First-principles data

| formula | symmetry | method | remark | energy of mixing from NbSn2PtTe8 and NbSn2PtSe8 in the P2/m structure [meV/atom] |
|---|---|---|---|---|
| NbSn2PtTe7Se | Pm | SCAN | doubtful: it includes the strain energy of another functional's geometry | 6.518 |